First-principles data

Q: What does r²SCAN+rVV10 give for a Cl atom (in Cl2P; bonded to P, and to Ir of the surface) of reacted PCl3 (split into Cl2P (on Ir and O) and Cl (on Ir)) on (111) surface of iridium with 25% of its fcc hollows occupied by oxygen in a 2×2 superstructure (adsorption density 0.98 nm⁻²) (remark: other products may be lower)?
A: The bond length Cl-P is 2.18 Å, the bond length Cl-Ir (to the surface) is 2.45 Å and the height above the adsorbate-free surface's top heavy atom is 1.2 Å.

Q: What does r²SCAN+rVV10 give for a Cl atom (in Cl2P; bonded to P) of reacted PCl3 (split into Cl2P (on Ni and Si) and Cl (on Si)) on bare NiSi (010) substrate (Pnma axes, b < a, c) (adsorption density 0.89 nm⁻²) (remark: the thin slab distorts; the surface is metastable, as it has a lower form; other products may be lower)?
A: The bond length Cl-P is 2.06 Å and the height above the adsorbate-free surface's top heavy atom is 3.3 Å.

Q: What does r²SCAN+rVV10 give for a Cl atom (in Cl2P; bonded to P; one of 2 alike) of reacted PCl3 (split into Cl2P (on Si) and Cl (on Si)) on Si(100)-(2×1), with one H on each dimer atom (coverage 0.85 per nm²) (remark: other products may be lower)?
A: The bond length Cl-P is 2.08 Å and the height above the adsorbate-free surface's top heavy atom is 2.7 Å.